Computed values

Within harmonic transition-state theory on optB88-vdW//rev-vdW-DF2, the reaction SiCl* + H* → HCl* + Si* on Co/Si-terminated CoSi(100) precovered with 16.2 Si per nm² (A = 1.17 nm²) (remark: the same calculation in rev-vdW-DF2 missed its lab check on clean surfaces' barriers; the surface itself rearranges; the layer rearranges into a lower form than its reference; an adsorbed state may be short-lived; the barrier may be far too high, as the path may not begin at the reactant's lowest pose; the layer is metastable) is found to have a log10 k_fwd (s⁻¹ per site, unit coverages) at 200 °C of -14.3, a log10 k_fwd (s⁻¹ per site, unit coverages) at 300 °C of -9.5 and a log10 k_fwd (s⁻¹ per site, unit coverages) at 400 °C of -6.1. Rh(C2H5)* dissociation to Rh* + C2H5* over Al/Rh-terminated RhAl(110) was studied in harmonic transition-state theory on RPBE//rev-vdW-DF2, where its log10 k_fwd (s⁻¹) at 200 °C equals 2.3, its log10 k_fwd (s⁻¹) at 300 °C equals 4.2, its log10 k_fwd (s⁻¹) at 400 °C equals 5.5 and its log10 k_b (s⁻¹ per site, unit coverages) at 300 °C equals 8.4. Within harmonic transition-state theory on RPBE//rev-vdW-DF2, the reaction Si(CH3)2(N(CH3)2)* → Si(CH3)(N(CH3)2)* + CH3* on Mo(110) is found to have a log10 k_fwd (s⁻¹) at 200 °C of 6.6, a log10 k_fwd (s⁻¹) at 300 °C of 7.7, a log10 k_fwd (s⁻¹) at 400 °C of 8.5 and a log10 k_b (s⁻¹ per site, unit coverages) at 300 °C of 3.0. the reaction Rh(C2H4)2(acac)* → Rh(CH3C(O)CHC(CH2)O)(C2H4)2* + H* on Rh(111) (acac: acetylacetonate) was studied in harmonic transition-state theory on r²SCAN+rVV10//rev-vdW-DF2 (remark: the same calculation in rev-vdW-DF2 missed its lab check on barriers; it probably has a faster way to split; the slab's lower magnetic state isn't used), where its log10 k_fwd (s⁻¹) at 200 °C equals 10.1, its log10 k_fwd (s⁻¹) at 300 °C equals 10.6, its log10 k_fwd (s⁻¹) at 400 °C equals 10.9, its log10 k_b (s⁻¹ per site, unit coverages) at 300 °C equals 5.0 and its log10 γ at 300 °C, γ = reaction probability per gas-surface collision equals 0.0. Within harmonic transition-state theory on RPBE//rev-vdW-DF2, splitting of chemisorbed CH3NH2 into adsorbed CH3NH and a hydrogen adatom on Si-terminated TaSi2(10-12) is found to have a log10 k_fwd (s⁻¹) at 200 °C of 4.0, a log10 k_fwd (s⁻¹) at 300 °C of 5.6, a log10 k_fwd (s⁻¹) at 400 °C of 6.7, a log10 k_b (s⁻¹ per site, unit coverages) at 300 °C of 0.3 and a log10 γ at 300 °C, γ = reaction probability per gas-surface collision of -8.3. Within harmonic transition-state theory on optB88-vdW//rev-vdW-DF2, the dissociation of adsorbed C2H5 into adsorbed C2H4 and H on Ir(111) (remark: the same calculation in rev-vdW-DF2 missed its lab check on barriers) is found to have a log10 k_fwd (s⁻¹) at 200 °C of 8.0, a log10 k_fwd (s⁻¹) at 300 °C of 8.8, a log10 k_fwd (s⁻¹) at 400 °C of 9.4 and a log10 k_b (s⁻¹ per site, unit coverages) at 300 °C of 6.3. Within harmonic transition-state theory on r²SCAN+rVV10//rev-vdW-DF2, the reaction Ti(N(CH3)2)2* → Ti(N(CH3)2)* + N(CH3)2* on Al-terminated γ-TiAl(110) (remark: the same calculation in rev-vdW-DF2 missed its lab check on barriers; the energy of spin polarization is rev-vdW-DF2's; the slab's lower magnetic state isn't used) is found to have a log10 k_fwd (s⁻¹) at 200 °C of -0.5, a log10 k_fwd (s⁻¹) at 300 °C of 1.8, a log10 k_fwd (s⁻¹) at 400 °C of 3.4 and a log10 k_b (s⁻¹ per site, unit coverages) at 300 °C of 9.8. the step SiI3N(C(CH3)(NCH(CH3)2))(CH(CH3)2)(ad) → SiI2N(C(CH3)(NCH(CH3)2))(CH(CH3)2)(ad) + I(ad) at the Ni-terminated (100) face of δ-phase Ni2Si (axis convention b < a < c) was studied in harmonic transition-state theory on r²SCAN+rVV10//rev-vdW-DF2 (remark: the same calculation in rev-vdW-DF2 missed its lab check on barriers; a lower, chelated state may have been missed; further bonds break past the saddle), where its log10 k_fwd (s⁻¹) at 200 °C equals 11.2, its log10 k_fwd (s⁻¹) at 300 °C equals 11.4 and its log10 k_fwd (s⁻¹) at 400 °C equals 11.6. Within harmonic transition-state theory on RPBE//rev-vdW-DF2, CH2CH* dissociation into CH2* and CH* on the Al/Ir-terminated IrAl(110) surface is found to have a log10 k_fwd (s⁻¹) at 200 °C of -2.3, a log10 k_fwd (s⁻¹) at 300 °C of 0.4, a log10 k_fwd (s⁻¹) at 400 °C of 2.3 and a log10 k_b (s⁻¹ per site, unit coverages) at 300 °C of 5.8. Within harmonic transition-state theory on r²SCAN+rVV10//rev-vdW-DF2, the reaction Ti(CH3)2Cp2* → Ti(cyclo[CCHCHCHCH])(CH3)2(Cp)* + H* on Al-terminated Al3Ti(110) precovered with 2.7 CH3CH(CH2)CH3 per nm² (A = 1.87 nm²) (remark: the same calculation in rev-vdW-DF2 missed its lab check on clean surfaces' barriers; the program warned about an electronic state; an adsorbed state may be short-lived; it may split as it lands; the barrier may be too high, as the path starts above the reactants' lowest state; may be too fast, as any rise to the separated fragments isn't counted) is found to have a log10 k_fwd (s⁻¹) at 200 °C of -4.7, a log10 k_fwd (s⁻¹) at 300 °C of -1.8 and a log10 k_fwd (s⁻¹) at 400 °C of 0.3. COH(ads) → OH(ads) + C(ads) on θ-CuAl2(001) with Al termination was studied in harmonic transition-state theory on RPBE//rev-vdW-DF2, where its log10 k_fwd (s⁻¹) at 200 °C equals 7.2, its log10 k_fwd (s⁻¹) at 300 °C equals 8.2, its log10 k_fwd (s⁻¹) at 400 °C equals 8.8 and its log10 k_b (s⁻¹ per site, unit coverages) at 300 °C equals -4.4. the reaction C2* → 2 C* on Al/Sc-terminated Al3Sc(111) precovered with 13.8 Al per nm² (A = 1.16 nm²) was studied in harmonic transition-state theory on RPBE//rev-vdW-DF2, where its log10 k_fwd (s⁻¹) at 200 °C equals 9.8, its log10 k_fwd (s⁻¹) at 300 °C equals 10.4, its log10 k_fwd (s⁻¹) at 400 °C equals 10.8 and its log10 k_b (s⁻¹ per site, unit coverages) at 300 °C equals 1.9. Within harmonic transition-state theory on rev-vdW-DF2, splitting of chemisorbed CH2N into adsorbed CH2 and a nitrogen adatom on Al-terminated RuAl(100) (remark: this method missed its lab check on barriers) is found to have a log10 k_fwd (s⁻¹) at 200 °C of -4.6, a log10 k_fwd (s⁻¹) at 300 °C of -1.6, a log10 k_fwd (s⁻¹) at 400 °C of 0.6 and a log10 k_b (s⁻¹ per site, unit coverages) at 300 °C of -0.5. the dissociation of adsorbed RuH(PF2) into adsorbed Ru(PF2) and H on Ru(0001) was studied in harmonic transition-state theory on r²SCAN+rVV10//rev-vdW-DF2 (remark: the same calculation in rev-vdW-DF2 missed its lab check on barriers), where its log10 k_fwd (s⁻¹) at 200 °C equals 12.2, its log10 k_fwd (s⁻¹) at 300 °C equals 12.3, its log10 k_fwd (s⁻¹) at 400 °C equals 12.4 and its log10 k_b (s⁻¹ per site, unit coverages) at 300 °C equals 12.4. the elementary step CCCCC* → CCCC* + C* on the silicon-terminated (011) surface of PtSi (indexed with b < a < c) was studied in harmonic transition-state theory on r²SCAN+rVV10//rev-vdW-DF2 (remark: the same calculation in rev-vdW-DF2 missed its lab check on barriers; a much lower path may exist), where its log10 k_fwd (s⁻¹) at 200 °C equals -11.6, its log10 k_fwd (s⁻¹) at 300 °C equals -7.3, its log10 k_fwd (s⁻¹) at 400 °C equals -4.3 and its log10 k_b (s⁻¹ per site, unit coverages) at 300 °C equals 0.7. the reaction H2* → 2 H* on W(110) was studied in harmonic transition-state theory on rev-vdW-DF2 (remark: this method missed its lab check on barriers), where its log10 k_fwd (s⁻¹) at 200 °C equals 13.0, its log10 k_fwd (s⁻¹) at 300 °C equals 13.1, its log10 k_fwd (s⁻¹) at 400 °C equals 13.1, its log10 k_b (s⁻¹ per site, unit coverages) at 300 °C equals 4.6 and its log10 γ at 300 °C, γ = reaction probability per gas-surface collision equals 0.0. Within harmonic transition-state theory on RPBE//rev-vdW-DF2, the step from TiBr4* + H* to TiBr3* + HBr* on the C49-TiSi2(021) slab terminated by silicon (axes chosen so that b > c > a) (remark: probably too high; only an estimate, as no saddle converged) is found to have a log10 k_fwd (s⁻¹ per site, unit coverages) at 200 °C of 3.7, a log10 k_fwd (s⁻¹ per site, unit coverages) at 300 °C of 5.4 and a log10 k_fwd (s⁻¹ per site, unit coverages) at 400 °C of 6.6. the surface step SiHI(ads) → SiI(ads) + H(ads) on CsCl-structured RuSi(110) with mixed Ru/Si termination was studied in harmonic transition-state theory on r²SCAN+rVV10//rev-vdW-DF2 (remark: the same calculation in rev-vdW-DF2 missed its lab check on barriers), where its log10 k_fwd (s⁻¹) at 200 °C equals 10.3, its log10 k_fwd (s⁻¹) at 300 °C equals 10.9, its log10 k_fwd (s⁻¹) at 400 °C equals 11.2 and its log10 k_b (s⁻¹ per site, unit coverages) at 300 °C equals 10.1. the reaction Ni(dmap)2* + H* → Ni(dmap)* + Hdmap* on Ni/Si-terminated NiSi(111) (Hdmap: 1-dimethylamino-2-propanol, dmap: 1-dimethylamino-2-propoxide) was studied in harmonic transition-state theory on rev-vdW-DF2 (remark: this method missed its lab check on barriers; the saddle is only one stage's, and another may be higher; DFT didn't follow the whole path), where its log10 k_fwd (s⁻¹ per site, unit coverages) at 200 °C equals 2.9, its log10 k_fwd (s⁻¹ per site, unit coverages) at 300 °C equals 4.7, its log10 k_fwd (s⁻¹ per site, unit coverages) at 400 °C equals 6.0 and its log10 k_b (s⁻¹ per site, unit coverages) at 300 °C equals -11.5. the conversion of adsorbed Mo(NH2)Cl to adsorbed Mo(HCl)(NH) on Mo/N-terminated β-Mo2N(001) was studied in harmonic transition-state theory on optB88-vdW//rev-vdW-DF2 (remark: the same calculation in rev-vdW-DF2 missed its lab check on barriers; the program warned about an electronic state), where its log10 k_fwd (s⁻¹) at 200 °C equals -14.2, its log10 k_fwd (s⁻¹) at 300 °C equals -9.2 and its log10 k_fwd (s⁻¹) at 400 °C equals -5.7. Within harmonic transition-state theory on rev-vdW-DF2, the reaction Al(CH3)2Cl2* → Al(CH3)2Cl* + Cl* on Al/Co-terminated CoAl(110) (remark: this method missed its lab check on barriers; a bond is so stretched that an adsorbate may be little more than its pieces; a pose with a barely broken bond is lower) is found to have a log10 k_fwd (s⁻¹) at 200 °C of 10.4, a log10 k_fwd (s⁻¹) at 300 °C of 10.8 and a log10 k_fwd (s⁻¹) at 400 °C of 11.2. the detachment of the N,N'-dimethylacetamidinate ligand from Al(Me-amd)Cl* to form AlCl* + Me-amd* on NiAl(110) with a mixed Al–Ni top layer (Me-amd: N,N'-dimethylacetamidinate) was studied in harmonic transition-state theory on RPBE//rev-vdW-DF2 (remark: no saddle was found on the path), where its log10 k_fwd (s⁻¹) at 200 °C equals 3.4, its log10 k_fwd (s⁻¹) at 300 °C equals 5.0, its log10 k_fwd (s⁻¹) at 400 °C equals 6.1 and its log10 k_b (s⁻¹ per site, unit coverages) at 300 °C equals 9.2. Within harmonic transition-state theory on r²SCAN+rVV10//rev-vdW-DF2, splitting of chemisorbed PH3 into adsorbed PH2 and a hydrogen adatom on Si-terminated CoSi2(111) (remark: the same calculation in rev-vdW-DF2 missed its lab check on barriers) is found to have a log10 k_fwd (s⁻¹) at 200 °C of 4.1, a log10 k_fwd (s⁻¹) at 300 °C of 5.7, a log10 k_fwd (s⁻¹) at 400 °C of 6.8, a log10 k_b (s⁻¹ per site, unit coverages) at 300 °C of 2.8 and a log10 γ at 300 °C, γ = reaction probability per gas-surface collision of 0.0. the reaction SiH2Cl2* → SiH2Cl* + Cl* on Si-terminated NiSi2(111) was studied in harmonic transition-state theory on optB88-vdW//rev-vdW-DF2 (remark: the same calculation in rev-vdW-DF2 missed its lab check on barriers), where its log10 k_fwd (s⁻¹) at 200 °C equals 6.0, its log10 k_fwd (s⁻¹) at 300 °C equals 7.1, its log10 k_fwd (s⁻¹) at 400 °C equals 7.8, its log10 k_b (s⁻¹ per site, unit coverages) at 300 °C equals -0.2 and its log10 γ at 300 °C, γ = reaction probability per gas-surface collision equals -5.1.